Calculated properties

MgCd2Se3 (P-3m1), (10-10) surface, 6.8 Å film by HSEsol → ionization energy 5.14 eV
AlHSiSr (P3m1), (112̄0) facet, t_film = 16.8 Å by HSE06 → ionization energy 4.31 eV
InSe₃ (indium selenide) (P1), two-dimensional crystal, 1L by HISS (remark: doubtful) → ionization energy 6.04 eV
GaAl4N5 (I-4), (100) surface, 13.9 Å film by LAK → ionization energy 5.92 eV
AsBa₂BiHg (Cmc2₁), (100) facet, t_film = 4.8 Å by PBEsol → ionization energy 2.59 eV
AlP₃Si (Pnma), (001) facet, t_film = 9.1 Å by SOGGA → ionization energy 5.07 eV
CaHgBr₂ (calcium mercury bromide) (R3̄m), (112̄0) facet, t_film = 8.3 Å by r2SCAN+SOC → ionization energy 5.61 eV
BrSbSr₂ (I4₁/amd), (101) facet, t_film = 11.6 Å by r2SCAN+SOC → ionization energy 3.02 eV
Sr₄PbSe₅ (strontium lead selenide) (I4/m), (100) facet, t_film = 19.6 Å by r2SCAN+rVV10 → ionization energy 4.46 eV
TaWReS₆ (tantalum tungsten rhenium sulfide) (Cm), two-dimensional crystal, 2 monolayers by r2SCAN+D3(BJ) (remark: doubtful) → ionization energy 5.45 eV
BiInS3 (Pnma), (001) surface, 13.0 Å film by SG4 → ionization energy 5.76 eV
Mo4S5Se2Te, sheet by HSE06 (remark: doubtful) → ionization energy 5.69 eV
ordered Cd₀.₅Hg₀.₅S (R3̄m), (101̄0) facet, t_film = 5.9 Å by PBEsol → ionization energy 4.39 eV
Cd₃MgSe₃Te (P3m1), (112̄0) facet, t_film = 6.5 Å by HSE06 → ionization energy 6.16 eV
LiSrP (P63/mmc), (11-20) surface, 8.7 Å film by rVV10 → ionization energy 3.48 eV
KBiS2 (P-3m1), (10-10) surface, 7.0 Å film by TPSS → ionization energy 5.25 eV
MgPb4Se5 (C2/m), (100) surface, 12.2 Å film by LDA → ionization energy 4.63 eV
BeHgS₂ (beryllium mercury sulfide) (I4̄2d), (110) facet, t_film = 5.8 Å by PBEsol+D3(BJ) → ionization energy 6.21 eV
AsCaClZn (R3̄m), two-dimensional crystal, 2 monolayers by r2SCAN+D3(BJ) → ionization energy 5.07 eV
F₄GeMg (P1), two-dimensional crystal, 2 monolayers by r2SCAN+rVV10 → ionization energy 7.01 eV
Cd2ZnSe3 (Cmc21), (110) surface, 4.1 Å film by PBEsol → ionization energy 5.96 eV
Ag2CdGeS4 (I-42m), (100) surface, 5.6 Å film by HSE12 → ionization energy 6.75 eV
LiSrAs (Pnma), (010) surface, 6.7 Å film by PBEsol → ionization energy 3.26 eV
CsCu2Cl2I (P21/m), (100) surface, 7.1 Å film by PBEsol → ionization energy 4.37 eV
AgGaOS (P2₁/c), (001) facet, t_film = 5.8 Å by HISS → ionization energy 7.13 eV
CdI₂ (cadmium iodide) (R3̄m), two-dimensional crystal, 4 monolayers by HISS → ionization energy 7.33 eV
F₆GeSr (R3̄m), (112̄0) facet, t_film = 3.6 Å by HSE06 → ionization energy 10.72 eV
RbScO₂ (rubidium scandium oxide) (I4̄2d), (110) facet, t_film = 6.3 Å by r2SCAN → ionization energy 4.46 eV
GeHfO₄ (I4₁/amd), (110) facet, t_film = 11.8 Å by HSE06 → ionization energy 8.94 eV
CrF₆Ge₂ (P1̄), two-dimensional crystal, 1L by BEEF-vdW → ionization energy 4.14 eV
As₂Ga₃Sb (P31m), (101̄0) facet, t_film = 18.5 Å by TASK → ionization energy 4.80 eV
CsKCd2P2 (P-3m1), (11-20) surface, 6.6 Å film by LDA → ionization energy 3.85 eV